Calculated properties

[HSE] trigonal TiTa₂SiC₄ in P3m1, Bi_Ta defect (site 1 of 2), site fraction 1/8: substitution energy = 4.62 eV
[PBE0-1/3] monoclinic Ni₅Nb₃Sb₅ in C2: calculated widest band gap in the vicinity of the Fermi level = 1.521 eV, calculated E_LUMO − E_HOMO = 1.521 eV
[PBEsol+DMFT] tetragonal IrFeYSi₂ in I4̄m2, (1 0 0) face, 6.0-Å-thick slab: largest persistent d-electron local moment in the paramagnet = 1.703 μ_B, max. instantaneous d moment = 2.213 μ_B, effective mass enhancement = 2.745
[GGA-PBEsol] Ti4Nb4Rh in I4/mmm, (110) surface, 13.6 Å film: calculated electronic band gap = 0.00 eV
[GGA-PBEsol] orthorhombic W₂VSi₆ in Immm, (0 1 0) face, 7.8-Å-thick slab: vacuum work function = 4.40 eV
[r²SCAN] monoclinic InMg₆Ba₂ in C2/m: E_form = -0.13 eV/atom
[GGA-PBEsol] Mg2C3 in C2/m, (100) surface, 4.7 Å film: calculated electronic band gap = 1.49 eV
[GGA-PBEsol] Zn₂ZrMg, film, in (110) orientation,, roughly 9 Å in thickness, outermost Mg sites occupied by Ag: mean nearest-neighbor separation = 2.742 Å, thickness between the outermost atoms = 6.510 Å, minimum distance d_min from a substitution site to any atom in the rest of the slab = 2.677 Å
[HSE] HgAl2SnO6 in R-3: cell volume per atom = 12.5 A^3/atom
[HISS+SOC] ScNbGe, (001) film, about 7 Å thick (on the ordered crystal's own axes), with As for the outermost Sc (remark: doubtful): vacuum work function = 4.58 eV
[HSE03] orthorhombic IrTa in Pmma, Ca_Ta defect (site 1 of 2), site fraction 1/12: DOS within ~0.4 eV of EF = 0.637 states/eV per atom
[SevenNet-l3i5 (machine-learned potential)] SiSn in Pmna, (100) surface, 4.2 Å film, hydrogen-capped: E_surf with the bulk solid and H₂ molecules as reference states = 0.445 J/m^2